First-principles data

Task: estimate the r²SCAN result for Ta2CrMn in Fm-3m.
Answer: mean atoms-in-molecules (AIM) charge on Ta 0.52 e, mean atoms-in-molecules (AIM) charge on Cr -0.29 e and mean atoms-in-molecules (AIM) charge on Mn -0.75 e

Task: estimate the r²SCAN result for Sc2Rh4ZnIn in P4/mmm (remark: metallic, and in good metals electrons carry most of the heat).
Answer: K/G 2.23, speed of longitudinal sound waves 5.41 km s⁻¹, transverse acoustic velocity 2.87 km s⁻¹, average sound velocity 3.21 km s⁻¹, Θ_D 382 K and κ_L,min 0.99 W/(m K)